Within DD-RSH-CAM, S_O in C-type lanthana (remark: further charges may be stable) is found to have a FWHM at 300 K of the luminescence from hole capture by a centre of charge -1 of 0.57 eV.